Task: estimate the optB86b-vdW result for BaCa6(11-20) (space group R-3, no. 148) (8.2 Å film) (remark: doubtful: it includes the strain energy of another functional's geometry).
Answer: surface energy 0.61 J/m2

Q: What does MEAM (force field) give for MnFeCoNi (space group P3m1, no. 156)?
A: The bulk modulus is 180 GPa.

Q: What does DFT-HSE06 give for ZnCd3Hg2S4Se2 (space group P1, no. 1)?
A: The energy of mixing from Cd3Hg3S4Se2 and Zn3Cd3S4Se2 in the P1 structure is -4.468 meV/atom.

Q: What does BLYP give for Si substituting for Ge in TaGe2 (space group P3212) (1 in 18) (remark: doubtful: it includes the strain energy of another functional's geometry)?
A: The substitution energy is -0.24 eV.